With HSE06, we obtain for Al2TaC2 (space group Immm) (at 3 GPa) a density of states within about 0.2 eV of the Fermi level of 0.242 states/eV per atom.

Calculations on rock-salt cadmium telluride with LAK yield a density of states within about 0.2 eV of the Fermi level of 0.431 states/eV per atom and a mean Fermi velocity of 4.475 10⁵ m/s.

Calculations on CsTiI$_3$ (space group P6$_3$/mmc, #194) with PBEsol yield a density of states within about 0.2 eV of the Fermi level of 0.774 states/eV per atom, a spin polarisation near the Fermi level of 82.58 % and a largest spin moment on one atom of 1.046 μB.

With HSE06, we obtain for NbMoCo3Al3 (space group Pmm2) a density of states within about 0.2 eV of the Fermi level of 0.312 states/eV per atom, a spin polarisation near the Fermi level of 31.43 % and a largest spin moment on one atom of 2.087 μB.